B3LYP-D4/C-PCM with 12 explicit outer waters run on aqueous [SiF₄(OH)(H₂O)]⁻ ion, singlet octahedral complex finished: Si–F bond length (avg.) = 1.712 angstrom, average silicon–hydroxide bond distance = 1.718 angstrom, average Si–OH₂ bond length = 1.870 angstrom, H-bond count with outer waters (solute as donor) = 3, number of H-bonds accepted from outer-shell waters = 5